When ReSSe (F-43m) is calculated with PET-MAD-S 1.6 (machine-learned potential), the Hill-averaged shear modulus G$_{H}$ is 52.69 GPa, the E$_{Hill}$ is 133.6 GPa, the C11 is 151.3 GPa, the C12 is 67.91 GPa, the C44 is 61.62 GPa and the highest Gamma-point phonon wavenumber of the calculated cell is 433.5 cm^-1.
We ran rSCAN on PtAu$_{5}$ (P4/mmm) and found that its mean density of states in a window of roughly ±0.4 eV centred on E$_{F}$ is 0.357 states/eV per atom.
We ran GGA-PBEsol on Sr$_{2}$Pt$_{4}$SnGeSi$_{2}$ (P$\bar{4}$m2) (superlattice period 1 + 1) (remark: doubtful: the cells may differ in a second way, such as a distortion that only some of them made, so their differences needn't come from the stated change) and found that its mean density of states in a window of roughly ±0.4 eV centred on E$_{F}$ is 0.459 states/eV per atom.
When BiInAsP (R3m) (superlattice period 1 + 1) is calculated with r2SCAN meta-GGA (remark: doubtful: it includes the strain energy of another functional's geometry), the E$_{form}$ is 0.06 eV/atom.